DFT results

formula; space group; case; theory; remark; result
V_O–H complex near the a-HfO2/a-InGaZn4O7 interface; -; 0.2 angstroms inside the HfO2 (amorphous) from interface 1; HSE06; "one site in one model; shallow levels aren't counted; the passivant doesn't stay bonded at the defect; includes a wider rearrangement of the stack"; stable charge across the gap of amorphous InGaZn4O7 3 e
an isolated pair of neutral F and Sc atoms; -; lowest electronic state found, spin-unrestricted; scalar-relativistic r²SCAN; -; "expectation value of S² (0.4 Å apart) 2.00; expectation value of S² (0.45 Å apart) 2.00; expectation value of S² (0.5 Å apart) 2.54; expectation value of S² (0.6 Å apart) 2.00; expectation value of S² (0.7 Å apart) 2.00; expectation value of S² (0.8 Å apart) 2.00"
vacuum-separated ZrO2 (100) slab containing 6 cation layers and constructed from the monoclinic structure (space group P21/c); -; relaxed in-plane lattice parameters, as-cut surface areas, clean surfaces; HSE06 on r²SCAN+rVV10 geometries; not checked against measurements; "surface energy (mean of both faces) 1.6 J/m²; energy relative to the bulk monoclinic (P21/c) phase 465.5 meV per cation; magnitude of the difference between its faces' vacuum levels 0.00 eV"
gas-phase ion-pair formation e⁻ + Ti(NEtMe) → Ti⁻ + NEtMe⁺ (rearranged) + e⁻; -; -; r²SCAN-D4//ωB97X-D3(BJ); "not checked against measurements; a ground state's spin is unsure"; thermochemical threshold energy at 0 K 7.99 eV
amorphous HfO2 with 6.7 OH per nm²; -; "reaction [CH3O3S]* + HfCp(NMe2)3 → NMe2* + [CH3O3S]Hf(C5H5)(NMe2)2* (HfCp(NMe2)3 = (cyclopentadienyl)tris(dimethylamido)hafnium) at a full inhibitor layer of methanesulfonic acid (bound by MeSO3H + OH* → CH3SO3* + H2O; 4.2 per nm²), 1.19 nm² cell, gas at 10 Pa"; transition-state theory on rev-vdW-DF2//r²SCAN+rVV10; "not checked against measurements; from a constrained structure, not a true saddle; one patch of a glass that a learned potential made; with estimated vibrations"; "Arrhenius activation energy of the reaction from the adsorbed state (250 °C) 2.01 eV; log10 of the rate constant of the reaction from the adsorbed state in s⁻¹ (250 °C) -11.3; log10 of the forward rate per site in s⁻¹, ignoring the reverse reaction (250 °C) -20.9"
wurtzite-type Al0.75Sc0.25N containing Zr at 6.25% of cation sites and charge-balancing cation vacancies at 2.08% of cation sites; -; (0001)-oriented film at -2% biaxial strain, single Al32Sc12Zr3N48 special quasirandom structure; r²SCAN+rVV10; this method missed its lab check; "optical permittivity perpendicular to c 5.03; optical permittivity along c 5.28"
germanium (001) (clean, 2x1 reconstruction); -; "band of the Si-H stretch of SiH3 bonded to Si (the lower in wavenumber of 2 such; one mode per cell) at the reacting site after the step Si2H6(g) → Si2H5* + H* (at neighbouring atoms of two dimers in one row (bare Ge and bare Ge)), 2.6 nm² supercell"; GGA-PBEsol; "not checked against measurements; the product may have lower forms"; infrared intensity (per cell, field normal to the surface) 13 km/mol
perovskite-type SrTiO3 in which barium replaces 4 of the strontium atoms in 8 formula units; -; one quasi-random cell, (111) film at +2% biaxial strain, space group Cc, pseudocubic axes a ≤ b ≤ c, single domain at 0 K and fixed strain; r²SCAN+rVV10 with PBEsol's Born charges and ε∞; "this method missed its lab check; for one orientation of the dopants; the cell is polar, so this may be a frozen ferroelectric's response; omits the quantum motion that keeps real SrTiO3 non-polar"; "mean static permittivity 56.6; static permittivity normal to the film 53.9; static permittivity along a 48.9; static permittivity along b 60.4; static permittivity along c 60.4"
missing O atom near the SiO2-on-Si3N4 interface; -; at a depth of 4.1 Å in amorphous SiO2 from interface 2, 2-fold coordinated by Si; TASK; "one site in one model; includes a wider rearrangement of the stack; not converged with the cell's size; the same calculation in HSE06 missed its lab check"; effective correlation energy U (charge -1) -0.22 eV
HfOs2; P63/mmc; r2SCAN structure; HSE06; -; mean Fermi velocity 3.25 ×10⁵ m/s
AlRh; Pm-3m; stoichiometric compound; RPBE + transition-state theory with r²SCAN vibrations; "the same calculation in r2SCAN missed its lab check on diffusion in compounds; a lower path may exist"; "Arrhenius activation energy at 300 °C of the net-transport (not tracer) diffusivity of whole formula units 3.51 eV; log10 of the net-transport (not tracer) diffusivity of whole formula units in cm²/s at 100 °C -49.3; log10 of the net-transport (not tracer) diffusivity of whole formula units in cm²/s at 300 °C -32.8; log10 of the net-transport (not tracer) diffusivity of whole formula units in cm²/s at 400 °C -28.2"
amorphous oxide of Ga and Zn in the atomic ratio 5:1; -; "O atom (bonded to 2 Ga and 1 Zn; 2.84 Å from the defect) at an O vacancy holding two H (charge 0; as two H on metals; the missing O was bonded to 3 Ga; nearest metals Ga at 1.6 Å, Ga at 2.0 Å, Ga at 2.1 Å, Ga at 3.5 Å and Ga at 3.5 Å)"; HSE06 on r²SCAN geometries; "such values missed their lab check; a learned potential made the glass"; quadrupole coupling C_Q of ¹⁷O 4.30 MHz